DFT results

Calculations on tetragonal MoSi₂ (I4/mmm, #139) (C11b structure, in tension along [110], other stresses relaxed) with r²SCAN (remark: past the first instability in r2SCAN) yield a bond distance r_Mo–Si (bond with the largest elongation, ε_tensile = 27.5%) of 3.155 Å.